- decomposition of surface-bound CHCHCHC to surface-bound CCHCHC and hydrogen adatom on Rh(100): harmonic transition-state theory on optB88-vdW//rev-vdW-DF2 (remark: the same calculation in rev-vdW-DF2 missed its lab check on barriers) log₁₀ of the forward rate constant k$_f$ (s⁻¹) at 200 °C 10.3, log₁₀ of the forward rate constant k$_f$ (s⁻¹) at 300 °C 10.8, log₁₀ of the forward rate constant k$_f$ (s⁻¹) at 400 °C 11.3, log10 of the reverse rate constant in s⁻¹ at 300 °C, per site at unit coverages 6.7
- CHCHCCHCH* fragmentation step giving CHCHCCH* + CH* on an Ir(100) slab: harmonic transition-state theory on RPBE//rev-vdW-DF2 log₁₀ of the forward rate constant k$_f$ (s⁻¹) at 200 °C -1.5, log₁₀ of the forward rate constant k$_f$ (s⁻¹) at 300 °C 1.1, log₁₀ of the forward rate constant k$_f$ (s⁻¹) at 400 °C 2.9, log10 of the reverse rate constant in s⁻¹ at 300 °C, per site at unit coverages -1.1
- the reaction RuCl(CO)3* + AlH3Cl* → RuHCl(CO)3* + AlH2Cl* on Al/Ru-terminated RuAl(110): harmonic transition-state theory on rev-vdW-DF2 (remark: this method missed its lab check on barriers; further bonds break past the saddle) log10 of the forward reaction rate per site in s⁻¹ at unit coverages and 200 °C 6.3, log10 of the forward reaction rate per site in s⁻¹ at unit coverages and 300 °C 7.6, log10 of the forward reaction rate per site in s⁻¹ at unit coverages and 400 °C 8.6, log10 of the reverse rate constant in s⁻¹ at 300 °C, per site at unit coverages 2.9
- the reaction Mo((CH3)3CN)2(N(CH3)2)2* → Mo((CH3)3CN)2(N(CH3)2)* + N(CH3)2* on Mo(110) precovered with 14.3 Al per nm², 1.75 nm² cell: harmonic transition-state theory on r2SCAN+rVV10//rev-vdW-DF2 (remark: the same calculation in rev-vdW-DF2 missed its lab check on clean surfaces' barriers; may be too fast, as any rise to the separated fragments isn't counted) log₁₀ of the forward rate constant k$_f$ (s⁻¹) at 200 °C 11.0, log₁₀ of the forward rate constant k$_f$ (s⁻¹) at 300 °C 11.3, log₁₀ of the forward rate constant k$_f$ (s⁻¹) at 400 °C 11.5, log10 of the reactive sticking coefficient at 300 °C 0.0
- N$_2$O* dissociation to NO* + N* on CH$_3$/Ru(0001) with 5.9 CH$_3$ species/nm², 1.02 nm² surface supercell: harmonic transition-state theory on RPBE//rev-vdW-DF2 log₁₀ of the forward rate constant k$_f$ (s⁻¹) at 200 °C 9.0, log₁₀ of the forward rate constant k$_f$ (s⁻¹) at 300 °C 9.6, log₁₀ of the forward rate constant k$_f$ (s⁻¹) at 400 °C 10.0, log10 of the reverse rate constant in s⁻¹ at 300 °C, per site at unit coverages -7.4, log10 of the unblocked reaction probability per gas-surface encounter at 300 °C (no blocking by the layer) -4.9
- the reaction AlH2(N(CH3)2)* → AlH(N(CH3)2)* + H* on Al-terminated Ni2Al3(10-11): harmonic transition-state theory on optB88-vdW//rev-vdW-DF2 (remark: the same calculation in rev-vdW-DF2 missed its lab check on barriers) log₁₀ of the forward rate constant k$_f$ (s⁻¹) at 200 °C 7.7, log₁₀ of the forward rate constant k$_f$ (s⁻¹) at 300 °C 8.7, log₁₀ of the forward rate constant k$_f$ (s⁻¹) at 400 °C 9.4, log10 of the reverse rate constant in s⁻¹ at 300 °C, per site at unit coverages 9.3, log10 of the reactive sticking coefficient at 300 °C 0.0
- the reaction AlCpI* → Al(Cp)* + I* on Al-terminated D023-ZrAl3(110): harmonic transition-state theory on RPBE//rev-vdW-DF2 log₁₀ of the forward rate constant k$_f$ (s⁻¹) at 200 °C 12.4, log₁₀ of the forward rate constant k$_f$ (s⁻¹) at 300 °C 12.4, log₁₀ of the forward rate constant k$_f$ (s⁻¹) at 400 °C 12.4, log10 of the reverse rate constant in s⁻¹ at 300 °C, per site at unit coverages 9.1
- reaction Al(C$_2$H$_5$)$_3$* → Al(C$_2$H$_5$)$_2$* + C$_2$H$_5$* on Al-terminated θ-CuAl$_2$(001) precovered with 1.1 hfac per nm², 1.83 nm² cell, hfac: hexafluoroacetylacetonate: harmonic transition-state theory on RPBE//rev-vdW-DF2 (remark: the surface itself rearranges; may be too fast, as any rise to the separated fragments isn't counted; the reactant is unbound in this method, so this means little) log₁₀ of the forward rate constant k$_f$ (s⁻¹) at 200 °C 10.5, log₁₀ of the forward rate constant k$_f$ (s⁻¹) at 300 °C 10.7, log₁₀ of the forward rate constant k$_f$ (s⁻¹) at 400 °C 10.9
- the reaction SiI2N(CH3)2* → N(CH3)2* + SiI2* on Si-terminated ZrSi2(021) (axes c < a < b): harmonic transition-state theory on rev-vdW-DF2 (remark: this method missed its lab check on barriers; the barrier may be too low, as DFT didn't follow the whole path) log₁₀ of the forward rate constant k$_f$ (s⁻¹) at 200 °C 9.2, log₁₀ of the forward rate constant k$_f$ (s⁻¹) at 300 °C 9.9, log₁₀ of the forward rate constant k$_f$ (s⁻¹) at 400 °C 10.3, log10 of the reverse rate constant in s⁻¹ at 300 °C, per site at unit coverages 4.8
- the reaction SiH3CH3* → CH3* + SiH3* on Si-terminated CoSi2(111) precovered with 3.4 acac per nm², 1.49 nm² cell, acac: acetylacetonate: harmonic transition-state theory on RPBE//rev-vdW-DF2 (remark: the surface itself rearranges; the layer has a lower arrangement that the search missed; the layer rearranges into a higher form than its reference, and a lower one may exist; the barrier may be too low, as DFT didn't follow the whole path; the reactant is unbound in this method, so this means little) log₁₀ of the forward rate constant k$_f$ (s⁻¹) at 200 °C -13.3, log₁₀ of the forward rate constant k$_f$ (s⁻¹) at 300 °C -8.9, log₁₀ of the forward rate constant k$_f$ (s⁻¹) at 400 °C -5.8
- cyclo[CCCHCHCHCH]* to CCHCHCHCHC* over Si-terminated Mo$_5$Si$_3$(110): harmonic transition-state theory on rev-vdW-DF2 (remark: this method missed its lab check on barriers) log₁₀ of the forward rate constant k$_f$ (s⁻¹) at 200 °C -1.5, log₁₀ of the forward rate constant k$_f$ (s⁻¹) at 300 °C 1.1, log₁₀ of the forward rate constant k$_f$ (s⁻¹) at 400 °C 3.0, decadic logarithm of the backward rate coefficient in s⁻¹ at 300 °C 6.6